Computed values

Compound & System & Functional & Remark & Negative of the energy of occupied level 12 relative to vacuum, counted from the highest, degenerate levels grouped [eV] & Negative of the energy of occupied level 13 relative to vacuum, counted from the highest, degenerate levels grouped [eV] & Negative of the energy of occupied level 14 relative to vacuum, counted from the highest, degenerate levels grouped [eV] & Negative of the energy of occupied level 15 relative to vacuum, counted from the highest, degenerate levels grouped [eV] \\
\hline
gaseous GeCl3(OMe) & name: trichloro(methoxy)germane & G0W0@ωB97X-D3(BJ)//ωB97X-D3(BJ) & not checked against measurements & 23.0 & 25.4 & 26.6 & 31.6 \\